| crystal | case | functional | shortest nonbonded distance from adsorbate H to surface Cu [Å] | largest change in Ir-C bond length on adsorption [Å] |
|---|---|---|---|---|
| (1,3-cyclohexadiene)(methylcyclopentadienyl)iridium adsorbed on bare Cu(111) | molecular adsorption, coverage 0.67 nm⁻² | r²SCAN+rVV10 | 2.37 | 0.015 |